Calculations on a NiSi contact on Si (111), with segregated Te with r2SCAN with HSE06 band edges (remark: this method failed its lab check) yield an electron barrier of 0.47 eV and a hole barrier of 0.64 eV.
With r2SCAN+rVV10 with HSE06 band edges, we obtain for V2O5 (001) [P21/m] on a BP (111)B [F-43m] substrate a valence offset (film less substrate) of -1.88 eV and a conduction offset (film less substrate) of -0.99 eV.